Ru (ruthenium metal) (P6$_{3}$/mmc), substitutional Zn solute on the Ru site at the (0001) growth fault (I1)
functional: PBEsol on r²SCAN geometries
remark: not checked against measurements; the reference site may not be converged
segregation energy at the site closest to the fault plane (negative = bound): -0.296 eV

Cu (copper) (Fm$\bar{3}$m), F occupying an interstitial site at a (111) extrinsic fault
functional: RPBE on r²SCAN geometries
remark: not checked against measurements
segregation energy at the lowest-energy site in the fault (negative = bound): -0.113 eV

AlN (aluminum nitride) (P6$_{3}$mc), interstitial lithium at a prismatic stacking fault lying in the (11$\bar{2}$0) plane, fault vector 1/2[1$\bar{1}$01], defect charge q = +1
functional: r2SCAN
remark: not checked against measurements
segregation energy at the lowest-energy site in the fault (negative = bound): -1.143 eV

SiC (silicon carbide) (P6$_{3}$mc), interstitial He atom at the (4,4) 4SSF on (0001), 4H, Zhdanov sequence towards the Si face, q = 0
functional: r²SCAN (VASP)
remark: not checked against measurements
segregation energy E$_{seg}$ for the most favourable site at or adjacent to the fault (negative for binding): -0.004 eV